Simulation summary

Compound  Symmetry  Method  Formation enthalpy [eV atom⁻¹]
CaOs<sub>2</sub>O<sub>6</sub>  Pmc2<sub>1</sub>  DFT (r2SCAN)  -1.63